Calculated properties

| Compound | Case | Method | Remark | Result |
|---|---|---|---|---|
| Si on Mo's site in free-standing monolayer 2H-MoS2 | - | rev-vdW-DF2 | a lower bound, as the guest's own compounds aren't counted; not checked against measurements | energy of formation when neutral, molybdenum-rich, taking silicon from its diamond-structure crystal 4.21 eV; energy of formation when neutral, sulfur-rich, taking silicon from its diamond-structure crystal 1.53 eV |
| surface reaction CH₃C(CH₂)OH_ads → CH₃C(CH)OH_ads + H_ads on single-crystal Ru(101̄1) | - | harmonic transition-state theory on RPBE//rev-vdW-DF2 | - | log₁₀ of the forward rate constant kf (s⁻¹) at 200 °C 10.3; log₁₀ of the forward rate constant kf (s⁻¹) at 300 °C 10.8; log₁₀ of the forward rate constant kf (s⁻¹) at 400 °C 11.2; log10 of the reverse rate constant in s⁻¹ at 300 °C, per site at unit coverages 6.2; log10 of the reaction probability per gas-surface collision at 300 °C -3.1 |
| ionizing collision of an electron with a free ZrOI₂ molecule producing ZrOI + I⁺ + 2e | - | B2GP-PLYP-D3(BJ)//ωB97X-D3(BJ) | not checked against measurements; includes a large, rough spin-orbit shift | thermodynamic threshold (T = 0 K) 14.03 eV |
| the bcc Mo(110) / R-3m CaSi2(11-20) junction | listed from the bottom up, matched at 10:1 surface cells, strained by up to 1.4%, each crystal's close-packed rows turned from the last one's by 1° | LAK + Landauer transport | the same calculation in r2SCAN missed its lab check on sharp joins of pure metals; an idealized interface; sensitive to the cell, as the crystal has few channels | RA product 13.9 fΩ m²; mean electron reflection probability for incidence from the lower Mo 95.1 %; average reflection probability of electrons arriving from the overlying CaSi₂ 60.2 %; specific Landauer conductance (per unit area) 0.05600 ×10¹⁵ S/m² |
| amorphous In-Ga-Zn oxide (In:Ga:Zn = 1:3:6) | Ga atom (neighbours O at 1.85, 1.87, 1.99 and 2.30 Å; nearest metal Ga at 2.61 Å; 4.3 Å from the defect) at an O vacancy holding one H (charge 0; as H on metal; the missing O was bonded to 1 Ga and 3 Zn; nearest metals Zn at 1.5 Å, Ga at 2.1 Å, Zn at 2.6 Å, Zn at 3.1 Å and Ga at 3.2 Å) | HSE06 on r2SCAN geometries | not checked against measurements; a learned potential made the glass; this method's Ga and In couplings were 30 to 70% too small in two measured radicals; the isotropic part lacks core polarization; this form is never the stable one in HSE06 | ⁶⁹Ga isotropic hyperfine coupling constant 1320 MHz; principal ⁶⁹Ga hyperfine coupling constant of smallest magnitude 1265 MHz; principal value of A(⁶⁹Ga) with the second-largest magnitude 1267 MHz; largest-magnitude ⁶⁹Ga A-tensor principal component 1427 MHz |
| substrate-free HfO₂ film 8 cation layers thick, cut parallel to the (112) plane of the tetragonal P42/nmc crystal | Miller indices referred to a 3.6 × 3.6 × 5.2 Å cell, NH substituted for O, 1 per 36 Å² surface cell on each side | r2SCAN on r2SCAN+rVV10 geometries | not checked against measurements | E(parent bulk) − E(monoclinic P21/c bulk) 147.5 meV per cation |
| gaseous Al(NEt2) | name: (diethylamido)aluminium | PBE0-D3(BJ)//ωB97X-D3(BJ) | - | ionization energy without geometry relaxation 7.71 eV |
| formation of ring-opened BBB* from cyclo[BBB]* on rhodium (211) | - | harmonic transition-state theory on r2SCAN+rVV10//rev-vdW-DF2 | the same calculation in rev-vdW-DF2 missed its lab check on barriers; the surface itself rearranges; the saddle has no imaginary mode on a rigid slab; the barrier may be too low, as DFT didn't follow the whole path; the slab's lower magnetic state isn't used | 300 °C reverse rate constant, log10(k/s⁻¹) 4.7 |